With transition-state theory on HSE06-D3(BJ)//r2SCAN+rVV10 with a ωB97M-V cluster correction, we obtain for the reaction O-SiHCl(OH)* + H2O → O-SiH(OH)2* + HCl (co-reactant's ligand exchange; following O-H* + SiHCl3 → O-SiHCl2* + HCl and then O-SiHCl2* + H2O → O-SiHCl(OH)* + HCl; the grafted Si is bonded to one O of the surface) on α-cristobalite SiO2(101) with 4.9 single silanols per nm² (1.63 nm² cell) (remark: r2SCAN+rVV10 missed its lab check on barriers; a higher saddle may lie on the way) a log_10 k(300 °C) for barrier crossing by the adsorbed reactant (k in s⁻¹) of 2.7 and a log_10 k(400 °C) for barrier crossing by the adsorbed reactant (k in s⁻¹) of 4.0.
Calculations on the reaction B(CH3)3(g) → B(CH3)2* + CH3* (dissociative adsorption) at two bonded surface atoms (bare Ge and bare Ge) on otherwise H-passivated Ge(110) surface (lateral cell area of 1.36 nm²) with transition-state theory on rev-vdW-DF2//r2SCAN+rVV10 (remark: r2SCAN+rVV10 missed its lab check on barriers) yield a base-10 logarithm of the rate constant (s⁻¹) at 300 °C, with the adsorbed state as the initial state of 4.8, a base-10 logarithm of the rate constant (s⁻¹) at 400 °C, with the adsorbed state as the initial state of 5.9 and a base-10 logarithm of the rate constant (s⁻¹) at 500 °C, with the adsorbed state as the initial state of 6.7.